Calculated properties

We ran r²SCAN on AgNiSc2 in Fm-3m and found that its interband part of Im ε(ω) at a photon energy of 0.5 eV is 38, its interband part of Im ε(ω) at a photon energy of 0.75 eV is 16, its interband part of Im ε(ω) at a photon energy of 1 eV is 7.0, its interband part of Im ε(ω) at a photon energy of 1.25 eV is 4.1, its interband part of Im ε(ω) at a photon energy of 1.5 eV is 5.3 and its interband part of Im ε(ω) at a photon energy of 2 eV is 9.8.

We ran r²SCAN on ScMgCu in P-62m and found that its interband part of Im ε(ω) at a photon energy of 0.5 eV is 76, its interband part of Im ε(ω) at a photon energy of 0.75 eV is 39, its interband part of Im ε(ω) at a photon energy of 1 eV is 26, its interband part of Im ε(ω) at a photon energy of 1.25 eV is 25, its interband part of Im ε(ω) at a photon energy of 1.5 eV is 27 and its interband part of Im ε(ω) at a photon energy of 2 eV is 12.

We ran r²SCAN on YPd2Ag in Fm-3m and found that its interband part of Im ε(ω) at a photon energy of 0.5 eV is 37, its interband part of Im ε(ω) at a photon energy of 0.75 eV is 16, its interband part of Im ε(ω) at a photon energy of 1 eV is 9.1, its interband part of Im ε(ω) at a photon energy of 1.25 eV is 5.8, its interband part of Im ε(ω) at a photon energy of 1.5 eV is 4.1 and its interband part of Im ε(ω) at a photon energy of 2 eV is 7.0.

We ran r²SCAN on YZr4N6 in Cmcm and found that its interband part of Im ε(ω) at a photon energy of 0.5 eV is 8.1, its interband part of Im ε(ω) at a photon energy of 0.75 eV is 13, its interband part of Im ε(ω) at a photon energy of 1 eV is 11, its interband part of Im ε(ω) at a photon energy of 1.25 eV is 5.7, its interband part of Im ε(ω) at a photon energy of 1.5 eV is 2.6 and its interband part of Im ε(ω) at a photon energy of 2 eV is 0.86.

When AlAu5Sr2 in I4mm is calculated with r²SCAN, the interband part of Im ε(ω) at a photon energy of 0.5 eV is 51, the interband part of Im ε(ω) at a photon energy of 0.75 eV is 34, the interband part of Im ε(ω) at a photon energy of 1 eV is 25, the interband part of Im ε(ω) at a photon energy of 1.25 eV is 23, the interband part of Im ε(ω) at a photon energy of 1.5 eV is 18 and the interband part of Im ε(ω) at a photon energy of 2 eV is 21.

When Al2AgCu2Ca in Cmmm is calculated with r²SCAN, the interband part of Im ε(ω) at a photon energy of 0.5 eV is 47, the interband part of Im ε(ω) at a photon energy of 0.75 eV is 45, the interband part of Im ε(ω) at a photon energy of 1 eV is 30, the interband part of Im ε(ω) at a photon energy of 1.25 eV is 24, the interband part of Im ε(ω) at a photon energy of 1.5 eV is 16 and the interband part of Im ε(ω) at a photon energy of 2 eV is 11.

When Ga3RhCo2 in P4/mmm is calculated with r²SCAN, the interband part of Im ε(ω) at a photon energy of 3 eV is 12 and the interband part of Im ε(ω) at a photon energy of 5 eV is 7.5.

We ran r²SCAN on Ga2CuNi2 in P4/mbm and found that its interband part of Im ε(ω) at a photon energy of 0.5 eV is 32, its interband part of Im ε(ω) at a photon energy of 0.75 eV is 20, its interband part of Im ε(ω) at a photon energy of 1 eV is 15, its interband part of Im ε(ω) at a photon energy of 1.25 eV is 12, its interband part of Im ε(ω) at a photon energy of 1.5 eV is 15 and its interband part of Im ε(ω) at a photon energy of 2 eV is 20.

When Sn3Pd12Hf in P4/mmm is calculated with r²SCAN, the interband part of Im ε(ω) at a photon energy of 3 eV is 13 and the interband part of Im ε(ω) at a photon energy of 5 eV is 6.9.

We ran r²SCAN on Mo2N in R-3m and found that its interband part of Im ε(ω) at a photon energy of 3 eV is 30 and its interband part of Im ε(ω) at a photon energy of 5 eV is 14.

We ran r²SCAN on Ga2CoSc6 in P-62m and found that its interband part of Im ε(ω) at a photon energy of 3 eV is 12 and its interband part of Im ε(ω) at a photon energy of 5 eV is 7.2.

When GaRu3Sc2 in R-3m is calculated with r²SCAN, the interband part of Im ε(ω) at a photon energy of 0.5 eV is 93, the interband part of Im ε(ω) at a photon energy of 0.75 eV is 72, the interband part of Im ε(ω) at a photon energy of 1 eV is 45, the interband part of Im ε(ω) at a photon energy of 1.25 eV is 39, the interband part of Im ε(ω) at a photon energy of 1.5 eV is 35 and the interband part of Im ε(ω) at a photon energy of 2 eV is 25.

When ZrY2LaO in P4/mmm is calculated with r²SCAN, the interband part of Im ε(ω) at a photon energy of 0.5 eV is 79, the interband part of Im ε(ω) at a photon energy of 0.75 eV is 42, the interband part of Im ε(ω) at a photon energy of 1 eV is 37, the interband part of Im ε(ω) at a photon energy of 1.25 eV is 27, the interband part of Im ε(ω) at a photon energy of 1.5 eV is 27 and the interband part of Im ε(ω) at a photon energy of 2 eV is 17.

We ran r²SCAN on Al3Ni3ZrSc2 in Amm2 and found that its interband part of Im ε(ω) at a photon energy of 0.5 eV is 31, its interband part of Im ε(ω) at a photon energy of 0.75 eV is 28, its interband part of Im ε(ω) at a photon energy of 1 eV is 31, its interband part of Im ε(ω) at a photon energy of 1.25 eV is 22, its interband part of Im ε(ω) at a photon energy of 1.5 eV is 26 and its interband part of Im ε(ω) at a photon energy of 2 eV is 27.

When InPd3Mg2La3 in Amm2 is calculated with r²SCAN, the interband part of Im ε(ω) at a photon energy of 0.5 eV is 88, the interband part of Im ε(ω) at a photon energy of 0.75 eV is 50, the interband part of Im ε(ω) at a photon energy of 1 eV is 34, the interband part of Im ε(ω) at a photon energy of 1.25 eV is 23, the interband part of Im ε(ω) at a photon energy of 1.5 eV is 20 and the interband part of Im ε(ω) at a photon energy of 2 eV is 15.

When Ga3Rh2RuSc3 in P-62m is calculated with r²SCAN, the interband part of Im ε(ω) at a photon energy of 0.5 eV is 67, the interband part of Im ε(ω) at a photon energy of 0.75 eV is 41, the interband part of Im ε(ω) at a photon energy of 1 eV is 31, the interband part of Im ε(ω) at a photon energy of 1.25 eV is 24, the interband part of Im ε(ω) at a photon energy of 1.5 eV is 18 and the interband part of Im ε(ω) at a photon energy of 2 eV is 14.

When CoCa in R-3m is calculated with r²SCAN+rVV10, the interband part of Im ε(ω) at a photon energy of 3 eV is 7.6 and the interband part of Im ε(ω) at a photon energy of 5 eV is 2.4.

When Eu2CdTl in Fm-3m is calculated with r²SCAN, the interband part of Im ε(ω) at a photon energy of 0.5 eV is 54, the interband part of Im ε(ω) at a photon energy of 0.75 eV is 41, the interband part of Im ε(ω) at a photon energy of 1 eV is 29, the interband part of Im ε(ω) at a photon energy of 1.25 eV is 21, the interband part of Im ε(ω) at a photon energy of 1.5 eV is 18 and the interband part of Im ε(ω) at a photon energy of 2 eV is 18.

We ran r²SCAN on HfCu4Zn5 in P4/mmm and found that its interband part of Im ε(ω) at a photon energy of 0.5 eV is 105, its interband part of Im ε(ω) at a photon energy of 0.75 eV is 65, its interband part of Im ε(ω) at a photon energy of 1 eV is 36, its interband part of Im ε(ω) at a photon energy of 1.25 eV is 22, its interband part of Im ε(ω) at a photon energy of 1.5 eV is 11 and its interband part of Im ε(ω) at a photon energy of 2 eV is 5.3.

When AlGa4Zn4 in I4/mmm is calculated with r²SCAN, the interband part of Im ε(ω) at a photon energy of 3 eV is 6.6 and the interband part of Im ε(ω) at a photon energy of 5 eV is 1.1.

We ran r²SCAN on Sn3Hf5N in P63/mcm and found that its interband part of Im ε(ω) at a photon energy of 0.5 eV is 37, its interband part of Im ε(ω) at a photon energy of 0.75 eV is 30, its interband part of Im ε(ω) at a photon energy of 1 eV is 21, its interband part of Im ε(ω) at a photon energy of 1.25 eV is 19, its interband part of Im ε(ω) at a photon energy of 1.5 eV is 18 and its interband part of Im ε(ω) at a photon energy of 2 eV is 19.

When ZnPd6Hf in P4/mmm is calculated with r²SCAN, the interband part of Im ε(ω) at a photon energy of 0.5 eV is 34, the interband part of Im ε(ω) at a photon energy of 0.75 eV is 31, the interband part of Im ε(ω) at a photon energy of 1 eV is 28, the interband part of Im ε(ω) at a photon energy of 1.25 eV is 24, the interband part of Im ε(ω) at a photon energy of 1.5 eV is 19 and the interband part of Im ε(ω) at a photon energy of 2 eV is 30.

When AlZr4Ge in I422 is calculated with r²SCAN, the interband part of Im ε(ω) at a photon energy of 0.5 eV is 76, the interband part of Im ε(ω) at a photon energy of 0.75 eV is 42, the interband part of Im ε(ω) at a photon energy of 1 eV is 33, the interband part of Im ε(ω) at a photon energy of 1.25 eV is 22, the interband part of Im ε(ω) at a photon energy of 1.5 eV is 18 and the interband part of Im ε(ω) at a photon energy of 2 eV is 17.

When SnNbY in P4/nmm is calculated with r²SCAN, the interband part of Im ε(ω) at a photon energy of 3 eV is 13 and the interband part of Im ε(ω) at a photon energy of 5 eV is 6.5.

We ran r²SCAN on BaIr4Ge6 in I-42m and found that its interband part of Im ε(ω) at a photon energy of 3 eV is 18 and its interband part of Im ε(ω) at a photon energy of 5 eV is 10.

When Ni2HfMg in P4/mmm is calculated with r²SCAN, the interband part of Im ε(ω) at a photon energy of 0.5 eV is 51, the interband part of Im ε(ω) at a photon energy of 0.75 eV is 21, the interband part of Im ε(ω) at a photon energy of 1 eV is 16, the interband part of Im ε(ω) at a photon energy of 1.25 eV is 13, the interband part of Im ε(ω) at a photon energy of 1.5 eV is 9.9 and the interband part of Im ε(ω) at a photon energy of 2 eV is 10.

We ran r²SCAN on C49 hafnium disilicide and found that its interband part of Im ε(ω) at a photon energy of 3 eV is 20 and its interband part of Im ε(ω) at a photon energy of 5 eV is 14.

When Ba2Sn2Ge in C2/m is calculated with r²SCAN, the interband part of Im ε(ω) at a photon energy of 0.5 eV is 22, the interband part of Im ε(ω) at a photon energy of 0.75 eV is 27, the interband part of Im ε(ω) at a photon energy of 1 eV is 21, the interband part of Im ε(ω) at a photon energy of 1.25 eV is 16, the interband part of Im ε(ω) at a photon energy of 1.5 eV is 14 and the interband part of Im ε(ω) at a photon energy of 2 eV is 17.

When Ca2Cu3Zn4 in Fmmm is calculated with r²SCAN, the interband part of Im ε(ω) at a photon energy of 0.5 eV is 124, the interband part of Im ε(ω) at a photon energy of 0.75 eV is 62, the interband part of Im ε(ω) at a photon energy of 1 eV is 37, the interband part of Im ε(ω) at a photon energy of 1.25 eV is 28, the interband part of Im ε(ω) at a photon energy of 1.5 eV is 20 and the interband part of Im ε(ω) at a photon energy of 2 eV is 16.

We ran r²SCAN on Cu2CaSrSi2 in P-3m1 and found that its interband part of Im ε(ω) at a photon energy of 0.5 eV is 3.5, its interband part of Im ε(ω) at a photon energy of 0.75 eV is 3.2, its interband part of Im ε(ω) at a photon energy of 1 eV is 24, its interband part of Im ε(ω) at a photon energy of 1.25 eV is 28, its interband part of Im ε(ω) at a photon energy of 1.5 eV is 17 and its interband part of Im ε(ω) at a photon energy of 2 eV is 8.7.

When hafnium diarsenide (HfAs2) in P4/nmm is calculated with r²SCAN, the interband part of Im ε(ω) at a photon energy of 3 eV is 17 and the interband part of Im ε(ω) at a photon energy of 5 eV is 14.

When BiSnRh2 in Pmc21 is calculated with r²SCAN, the interband part of Im ε(ω) at a photon energy of 3 eV is 14 and the interband part of Im ε(ω) at a photon energy of 5 eV is 11.